Crystal; Case; Theory; Remark; Result
C diffusing along the Rh(111)/TiN(111) CSL interface (Ti termination); matched at 16:13 surface cells, rotated by 13.9°, TiN strained by -0.4% and -0.4%; PBEsol; "the same calculation in r2SCAN missed its lab check; an idealized interface; metastable, as the host can rebuild around the defect"; relative energy of substitutional C, referenced to the most stable C state there 2.00 eV
zinc blende Al0.67Sc0.33N with La on 12.5% of the cation sites; stress-free, one quasi-random Al26Sc16La6N48 cell; r2SCAN+rVV10; not checked against measurements; a 4.670 angstrom